{"formula": "amorphous 1:3:6 indium-gallium-zinc oxide", "case": "O atom (neighbours Ga at 1.87 Å (which has 5 O), Zn at 1.87 Å (4 O), Zn at 2.00 Å (5 O); 3.89 Å from the defect) at an O vacancy holding one H (charge -1; as H on metal; the missing O was bonded to 1 In, 1 Ga and 2 Zn; nearest metals Zn at 1.5 Å, Ga at 1.7 Å, Zn at 2.0 Å, In at 2.6 Å and Ga at 3.5 Å)", "xc": "r²SCAN", "remark": "not checked against measurements; a learned potential made the glass; metals trap two of the electrons, and in HSE06 such forms are almost never as stable as charge +1; without the cell's charged background, about 0.2 eV higher per unit of positive charge; with the core hole its sign may differ", "initial-state O 1s binding-energy shift (relative to its element's mean in the defect-free film) [eV]": -0.31, "initial-state O 1s binding-energy shift (relative to the same atom without the defect) [eV]": -0.86}
{"formula": "Os2Al3", "sg": "#139", "case": "unsupported (110) film with a thickness of 0.66 nm, made, 3-atomic-layer film with current flowing along [1-1-1] at 300 K", "xc": "r²SCAN", "remark": "not checked against measurements", "ballistic conductance per width [G₀/nm]": 5.67, "ballistic conductance per cross-sectional area [×10¹⁵ S/m²]": 0.666, "ratio to the bulk's ballistic conductance per area": 2.22, "ratio to the bulk's conductivity (at the same constant relaxation time)": 1.96}
{"formula": "baddeleyite-type HfO2", "case": "substitutional W on the Hf site adjacent to H in an interstitial position, charge 0, spin 1/2, about C1 symmetry, nucleus: O with 2 Hf at 2.04 to 2.14 Å, 1 W at 2.06 Å and 1 H at 2.07 Å, 2.06 Å from the atom with the most spin", "xc": "r2SCAN on HSE06 geometries", "quadrupole coupling eQVzz/h of ¹⁷O [MHz]": -3.43, "net spin on the atom (in its Voronoi cell) [electrons]": 0.038}
{"formula": "α-cristobalite SiO2(101) with 4.9 single silanols per nm²", "case": "reaction O-Al(NMe2)2* + H2O → O-Al(NMe2)(OH)* + HNMe2 (co-reactant's ligand exchange; following O-H* + Al(NMe2)3 → O-Al(NMe2)2* + HNMe2; the grafted Al is bonded to one O and one OH of the surface), 1.63 nm² cell", "xc": "r2SCAN+rVV10", "remark": "charges from the smooth valence density", "Bader charge of the reacting Al atom at the transition state [e]": 2.43, "Bader charge of the reacting N atom at the transition state [e]": -1.43}
{"formula": "Ir–F bond scission of IrF* to Ir* + F* over Ir(100)", "xc": "harmonic transition-state theory on optB88-vdW//rev-vdW-DF2", "remark": "the same calculation in rev-vdW-DF2 missed its lab check on barriers", "log10 of the forward rate constant in s⁻¹ (200 °C)": -1.8, "log10 of the forward rate constant in s⁻¹ (300 °C)": 0.7, "log10 of the forward rate constant in s⁻¹ (400 °C)": 2.5, "log10 of the backward rate constant in s⁻¹ (300 °C, per site at unit coverages)": 9.5}
{"formula": "InGaZnO4 (amorphous, quench rate = 270 K/ps)", "case": "In atom (neighbours O at 2.04, 2.06, 2.10, 2.11 and 2.31 Å; nearest metal Zn at 2.94 Å; 7.41 Å from the defect) at an O vacancy holding one H (charge 0; as H on metal; the missing O was bonded to 2 In and 2 Zn; nearest metals Zn at 1.7 Å, Zn at 1.8 Å, Ga at 2.7 Å, In at 2.7 Å and Ga at 3.3 Å)", "xc": "r²SCAN", "remark": "not checked against measurements; a learned potential made the glass; it may ionize in a larger cell; this method's Ga and In couplings were 30 to 70% too small in two measured radicals; the isotropic part lacks core polarization; this form is never the stable one in HSE06", "isotropic ¹¹⁵In hyperfine coupling [MHz]": 69.5, "principal ¹¹⁵In hyperfine value (smallest in size) [MHz]": 68.4, "principal ¹¹⁵In hyperfine value (middle in size) [MHz]": 68.6, "principal ¹¹⁵In hyperfine value (largest in size) [MHz]": 71.6}
{"formula": "bare (111)-oriented aluminum surface", "case": "ordered monolayer of the phosphonic acid C8H19O3P (R-PO(OH)2 → RPO3H* + ½ H2, R = octyl), 4.15 × 10¹⁴ molecules/cm², 2 per cell", "xc": "rev-vdW-DF2", "remark": "this kind of calculation missed its lab check; such changes were mostly too negative; a thicker slab binds a little more weakly", "change in work function on coating [eV]": -1.79}
{"formula": "Rh(111) with no preadsorbed species", "case": "band of the C-H stretch of CH bonded to two C and Co (5 modes per cell) at the reacting site after the step CoCp(CO)2 → Co(C5H5)(CO)* + CO*, in-plane cell area of 1.0 nm²", "xc": "rev-vdW-DF2", "remark": "such values missed their lab check in r2SCAN+rVV10; the product may have lower forms", "harmonic wavenumber (intensity-weighted mean) [cm-1]": 3142}
{"formula": "Si vacancy with added 3 H near the interface of SiO2 on 4H-SiC(11-20)", "case": "2.3 Å on the 4H-SiC side of interface 1", "xc": "TASK", "remark": "one site in one model; one charge is only metastable; the same calculation in HSE06 missed its lab check", "transition level above valence band of 4H-SiC (+1/0) [eV]": -0.87}
{"formula": "Ga-Zn-O in the amorphous phase (Ga:Zn at. ratio 1:5)", "case": "O atom (neighbours Ga at 1.79 Å (which has 4 O), Ga at 1.83 Å (4 O), Zn at 2.12 Å (5 O)), quenched structure 5, no defects, broadening of 1 eV, energy axis shifted so the ZnO peak matches experiment", "xc": "r2SCAN with half a core hole", "remark": "such values missed their lab check; a learned potential made the glass", "onset of the O K-edge absorption (where the cross-section reaches 0.25 Mb) [eV]": 532.30, "centroid of the O K-edge absorption (over 528 to 548 eV) [eV]": 539.31, "peak energy of the O K-edge absorption (1st of 3 peaks) [eV]": 534.6, "peak energy of the O K-edge absorption (2nd of 3 peaks) [eV]": 538.5, "peak energy of the O K-edge absorption (3rd of 3 peaks) [eV]": 545.9}
{"formula": "tantalum–lead neutral-atom pair in isolation", "case": "lowest state found, impact parameter b = 0, vs. Ecm", "xc": "scalar-relativistic r2SCAN", "remark": "not checked against measurements", "distance of closest approach (at 300 eV) [Å]": 1.030, "distance of closest approach (at 1000 eV) [Å]": 0.782, "distance of closest approach (at 3000 eV) [Å]": 0.590}
{"formula": "rutile SnO2", "case": "substitutional Cd on the Sn site, net spin moment: 2 μB for charge 0, 1 μB for charge -1", "xc": "HSE", "remark": "such energies were too low in their lab check", "vertical emission energy if radiative (electron capture at charge 0) [eV]": 1.34, "vertical photoionization energy (electron release from charge -1) [eV]": 2.52, "vertical emission energy if radiative (hole capture at charge -1) [eV]": 0.34, "vertical photoionization energy (hole release from charge 0) [eV]": 1.52}